Calculated properties

[DFT-r2SCAN] a-In–Ga–Zn–O with cation ratio In:Ga:Zn = 1:1:2, O vacancy (charge +1; the missing O was bonded to 1 Ga and 3 Zn; nearest metals Ga at 1.6 Å, Zn at 2.0 Å, Zn at 2.1 Å, Zn at 2.3 Å and Zn at 3.3 Å) (remark: not checked against measurements; a learned potential made the glass; this form is never the stable one in HSE06): overall ESR hyperfine broadening from In, Ga and H nuclei (standard deviation σ) = 48.2 mT, standard deviation of the complete electron paramagnetic resonance line shape from hyperfine coupling to all indium, gallium and hydrogen nuclei but the single largest contributor = 8.7 mT, spin-density participation ratio normalised to a cell of about 160 atoms = 0.060
[LDA on r2SCAN+rVV10 geometries] freestanding Hf0.5Zr0.5O2 membrane with (100) faces and 6 cation layers, derived from the monoclinic P21/c polymorph, Hf and Zr on alternating planes, each surface covered with 2 H2O per 27 Å² cell (remark: not checked against measurements; sensitive to the arrangement of H): magnitude of the vacuum potential step across the slab = 0.00 eV
[LAK on r2SCAN geometries] amorphous InGaZnO4, O atom (bonded to 2 In, 1 Ga and 1 Zn; 3.26 Å from the defect) at an O vacancy (charge 0; the missing O was bonded to 1 Ga and 3 Zn; nearest metals Zn at 1.7 Å, Zn at 1.8 Å, Ga at 1.8 Å, Zn at 2.6 Å and In at 3.4 Å) (remark: such values missed their lab check; a learned potential made the glass; the sign means little, as η is near 1): C_Q (e²qQ/h) of ¹⁷O = -1.02 MHz
[rev-vdW-DF2//r2SCAN+rVV10] NH2/OH/NH-terminated amorphous Si2N2O (1.7, 3.4 and 3.4 groups/nm², respectively), reaction NH2* + aniline → NHPh* + NH3, 1.18 nm² supercell (remark: r2SCAN+rVV10 missed its lab check on barriers; a lower path may exist; its edge-sharing tetrahedra may be unusually reactive; one patch of a glass that a learned potential made; the slab has a lower form): Ea from the adsorbed state = 1.57 eV, transition-state energy relative to the separated reactants = 0.82 eV
[DFT-r2SCAN] RuSi (#221), free-standing [100] nanowire (d = 0.57 nm), 6 atoms per unit cell, composition Ru3Si3, T = 300 K, transport along the wire axis (remark: not checked against measurements): ballistic conductance Gb = 2.49 G₀, ballistic conductance per unit cross-sectional area = 0.758 ×10¹⁵ S/m², (G_bal/A)/(G_bal/A)_bulk = 1.75, bulk-normalized conductivity (CRTA, same τ as bulk) = 0.847
[ωB97M-V//ωB97X-D3(BJ)] gas-phase dissociative electron attachment e⁻ + TaO(OMe)2 → Ta(OMe)2 + O⁻ (remark: not checked against measurements; a ground state's spin is unsure): thermodynamic threshold energy at 0 K = 6.06 eV
[B2GP-PLYP-D3(BJ)//ωB97X-D3(BJ)] gas-phase dissociative ionization e⁻ + Ru(EtCp)Et(CO) → Ru(EtCp)(CO)⁺ + C2H5 + 2 e⁻ (remark: not checked against measurements): thermodynamic threshold energy at 0 K = 9.33 eV
[B3LYP-D4/C-PCM] the aqueous cleavage of the Si-N bond of Si(OH)F2-NHSiH3 (a cluster model of silicon nitride) by H3PO4, 3 further explicit waters, etchant at 1 mol/L, associative path (remark: this method missed its lab check; ωB97M-V's Si-N barriers are far below those from measured etch rates): Gibbs free energy at 25 °C of the upper point relative to the lower point (points taken from the ωB97M-V barrier) = 28.4 kJ/mol
[r2SCAN+rVV10] hydroxylated (001) surface of monoclinic ZrO2, bearing 7.5 bridging OH groups per square nanometre, reaction O-H* + Hf(NMe2)4 → O-Hf(NMe2)3* + HNMe2 (first ligand exchange), 1.07 nm² surface cell (remark: crowded by its periodic images): zero-point energy correction to the adsorption energy before reaction = 0.04 eV
[transition-state theory on r2SCAN+rVV10] bare Ru(0001), reaction RuCp2 → C10H9Ru* + H* (by C-H scission; RuCp2 = bis(cyclopentadienyl)ruthenium) at a full inhibitor layer of acetic acid (bound by AcOH → C2H3O2* + ½ H2; 7.6 per nm²), 1.57 nm² cell, gas at 10 Pa (remark: not checked against measurements; from a constrained structure, not a true saddle; the final products' energy is unknown; the inhibitors move aside, over an unknown barrier; with estimated vibrations): log10(r_net / s⁻¹) per site at 150 °C, competing reactions neglected = -69.4, log10(r_net / s⁻¹) per site at 250 °C, competing reactions neglected = -56.2, log10(r_net / s⁻¹) per site at 350 °C, competing reactions neglected = -47.2
[ωB97X-D3(BJ)] an intermediate of the gas-phase addition WOCl4 + BH3 → WH(BH2O)Cl4, singlet, with both the old and the new bonds: B–H distance (bond broken in the reaction) = 1.34 Å, Mayer bond order of the reaction's scissile B–H bond = 0.48, W-H internuclear distance for the bond formed in going from reactants to products = 1.90 Å, Mayer bond index of the W-H bond that the reaction creates = 0.45, B-O internuclear distance for the bond formed in going from reactants to products = 1.52 Å, Mayer bond index of the B-O bond that the reaction creates = 0.66
[DFT-HSE06] polar orthorhombic HfO2 (#29), vacant oxygen site complexed with a vacant oxygen site (Va_O–Va_O), ground-state structure at each charge state q (remark: the pair may not be bound; not checked against measurements): lowest principal elastic dipole moment at charge +4 and EF = Ev (positive sign: defect expands the lattice) = -5.7 eV, middle eigenvalue of the elastic dipole tensor, charge state +4, EF at the valence band maximum (positive for lattice expansion) = -0.2 eV, highest elastic dipole principal value for the defect with charge +4, Fermi level at the top of the valence band (expansion positive) = 7.1 eV
[LAK on r2SCAN geometries] a-In–Ga–Zn–O with cation ratio In:Ga:Zn = 1:2:1, Ga atom (bonded to 6 O at 1.93 to 2.09 Å), non-defective cell, melt-quench realization 3 (remark: such values missed their lab check; a learned potential made the glass): C_Q(⁷¹Ga) = 17.1 MHz
[PBE0-D3(BJ)//ωB97X-D3(BJ)] electron-impact ion-pair formation from gas-phase InF(OH) yielding InF⁺ and OH⁻ (remark: not checked against measurements): thermodynamic threshold energy at 0 K = 9.82 eV
[rev-vdW-DF2//r2SCAN+rVV10] clean Si(001)-(2×1) under −3.0% biaxial strain, reaction Sn (adatom) + Si (top layer) → Sn (top layer) + Si (adatom) (incorporation of an adatom), 2.22 nm² surface cell (remark: not checked against measurements): E_incorp (negative if energetically favourable) = 0.28 eV
[LC-ωPBE-D3(BJ)/SMD//B3LYP-D4 with no outer waters and a literature proton hydration energy] the aqueous equilibrium [Co(OH)(H2O)5]²⁺ ⇌ [Co(OH)2(H2O)4]⁺ + H⁺ (remark: the same calculation in ωB97M-V/SMD missed its lab check; the method's mean absolute error on like measurements is 4.1 log units): pKa value at 25 °C = 1.5
[DFT-r2SCAN] F occupying the oxygen site in amorphous 4:1:1 In-Ga-Zn oxide, site mean (remark: a learned potential made the glass; not checked against measurements; some sites trap no further electrons; some of its traps are shallow in r2SCAN, and may ionise in a larger cell): transition level ε(1+/1−) measured down from the CBM = -1.35 eV
[RPBE] C at the Σ11 (113)[1-10] symmetric tilt grain boundary in fcc Rh, one solute atom per 0.84 nm² (remark: only its sign in r2SCAN was checked against measurements): Rice-Wang ΔW_sep per solute, most favorable free-surface site on either side of the fracture (< 0 embrittling) = -0.75 eV
[PBEsol + Boltzmann transport with a constant mean free path] Zr2CS MAX phase (P63/mmc), r2SCAN structure (remark: the same calculation in r2SCAN missed its lab check; so anisotropic that a polycrystal's value can lie far from the mean): ordinary Hall coefficient for B ∥ a and ωcτ ≪ 1 at 295 K (RH < 0 for electrons) = -23.6 ×10⁻¹⁰ m³/C, low-field ordinary Hall coefficient RH at 295 K for B ∥ c = -9.59 ×10⁻¹⁰ m³/C, ordinary RH at 295 K (low-field limit, directional average, negative if electron-like) = -18.9 ×10⁻¹⁰ m³/C
[PBEsol + Landauer transport] fcc Rh(111)/TaC(001)/fcc Rh(111) junction with 4 atomic layers of rock-salt TaC, stack listed bottom to top, 5:3:5 surface unit cells, maximum strain 2.9%, twist between close-packed rows of successive crystals 14° then 14°, leads aligned (remark: the same calculation in r2SCAN missed its lab check on sharp joins of pure metals; an idealized interface): resistance-area product = 1.83 fΩ m², mean electron reflectivity = 80.2 %, conductance per area from the Landauer formula = 0.4374 ×10¹⁵ S/m²
[r2SCAN+rVV10 on rescaled r2SCAN geometries] NiAl (#221), bound H–vacancy pair, with the vacancy on the Al site,, H with 2 Ni and 2 Al neighbors, one Ni having left its site to become an antisite on the Al sublattice (remark: not checked against measurements; the lone vacancy reconstructs, with one Ni atom moved from its own site to a site of Al): binding energy Eb between the vacancy and the H interstitial (zero-point vibrations omitted, positive if binding is favourable) = 0.71 eV, zero-point-corrected vacancy binding energy E_bind of interstitial H (ZPE from r2SCAN, positive when binding is favorable) = 0.70 eV
[PBEsol ΔSCF on r2SCAN+rVV10 geometries] α-cristobalite SiO2(101) with 4.9 single silanols per nm², C atom (bonded to H and 2 C; one of 3 alike) of intact adsorbed MgCp2, coverage 0.61 per nm² (remark: its lab check passed, but had no case like this; partly dissociated, with a bond stretched by over 18%): C 1s BE (vs. E_vac of the adsorbate-free surface, one-point calibration to experiment) = 289.27 eV
[ωB97M-V/SMD//B3LYP-D4] H3PO4-induced splitting of Si(OH)2F-OSi(OH)3 (SiO2 model cluster) at its Si–O bond under aqueous conditions, plus 3 explicit H2O, etchant conc. 1 M, proceeding associatively (remark: this method missed its lab check): ΔEel(separated reactants → reactant complex) = -67.4 kJ/mol, TS1 electronic energy relative to the free reactants (Si-O bond forms) = -48.6 kJ/mol, ΔE_elec of the first intermediate (adduct) vs. separated reactants = -58.9 kJ/mol, second-step (H transfer) transition-state electronic energy relative to the reactants at infinite separation = -31.4 kJ/mol, ΔE_elec of INT2 (adduct) vs. separated reactants = -38.6 kJ/mol, electronic energy of the third transition state (Si–O bond breaking) with respect to the separated reactants = -35.0 kJ/mol
[r2SCAN-D4//ωB97X-D3(BJ)] gas-phase dissociative ionization e⁻ + TaCl3(NEtMe) → TaCl2(NEtMe) + Cl⁺ + 2 e⁻ (remark: not checked against measurements; a ground state's spin is unsure): thermodynamic threshold energy at 0 K = 17.75 eV